{"compound": "orthorhombic LuTa₂C₃", "space_group": "Immm", "system": "(001) face", "method": "the study of adsorption in HSE06+D4 (starting from r²SCAN's structures)", "adsorption energy of H by HSE06+D4 [eV]": -0.36}
{"compound": "cubic Li₃Rh₄AgCd₄Sn₄", "space_group": "P4̄3m", "system": "(110) face", "method": "the study of adsorption in HSE06+D4 (starting from r²SCAN+rVV10's structures)", "remark": "on one of two sides that nearly tie", "adsorption energy of H by HSE06+D4 [eV]": -0.48}
{"compound": "monoclinic W₂Pd", "space_group": "C2/m", "system": "(001) face", "method": "the study of adsorption in HSE06+D4 (starting from r²SCAN's structures)", "adsorption energy of H by HSE06+D4 [eV]": -0.40}
{"compound": "tetragonal TiW₇", "space_group": "P4/mmm", "system": "(100) face", "method": "the study of adsorption in HSE06+D4 (starting from r²SCAN's structures)", "adsorption energy of H by HSE06+D4 [eV]": -1.27}
{"compound": "Hf4Si3As5", "space_group": "Pmm2", "system": "(001) surface", "method": "the study of adsorption in HSE06+D4 (starting from r²SCAN's structures)", "remark": "on one of two sides that nearly tie", "adsorption energy of H by HSE06+D4 [eV]": -0.51}
{"compound": "hexagonal Mg₄Zn₃O₇", "space_group": "P6₃", "system": "(123̄0) face", "method": "the study of adsorption in HSE06+D4 (starting from r²SCAN's structures)", "remark": "at this coverage", "adsorption energy of H by HSE06+D4 [eV]": 0.51}
{"compound": "hexagonal Zr₁₅WN₁₆", "space_group": "P6̄m2", "system": "(101̄0) face", "method": "the study of adsorption in HSE06+D4 (starting from r²SCAN's structures)", "remark": "on one of two sides that nearly tie", "adsorption energy of H by HSE06+D4 [eV]": -1.10, "adsorption energy of H less that of N by HSE06+D4 [eV]": 0.53}
{"compound": "hexagonal YAu₃Zn₂", "space_group": "P6₃/mmc", "system": "(0001) face", "method": "the study of adsorption in HSE06+D4 (starting from r²SCAN's structures)", "adsorption energy of H by HSE06+D4 [eV]": 0.15, "adsorption energy of CO by HSE06+D4 [eV]": -0.53, "adsorption energy of H less that of CO by HSE06+D4 [eV]": 0.68}
{"compound": "trigonal LiNi₃Al₂", "space_group": "P3̄m1", "system": "(011̄2) face", "method": "the study of adsorption in HSE06+D4 (starting from r²SCAN's structures)", "adsorption energy of H by HSE06+D4 [eV]": -0.97, "adsorption energy of N by HSE06+D4 [eV]": -0.72, "adsorption energy of H less that of N by HSE06+D4 [eV]": -0.24}
{"compound": "zinc-blende GaN", "space_group": "F-43m", "system": "(110) surface, slab: large", "method": "the study of adsorption in HSE06+D4 (starting from r²SCAN's structures)", "remark": "at this coverage", "adsorption energy of H by HSE06+D4 [eV]": -0.34}
{"compound": "BaSe2", "space_group": "C2/c", "system": "(10-1) surface, slab: large", "method": "the study of adsorption in HSE06+D4 (starting from r²SCAN+rVV10's structures)", "adsorption energy of H by HSE06+D4 [eV]": 0.69}
{"compound": "MgB2C2", "space_group": "Cmce", "system": "(001) surface, slab: large", "method": "the study of adsorption in HSE06+D4 (starting from r²SCAN's structures)", "adsorption energy of H by HSE06+D4 [eV]": -1.43}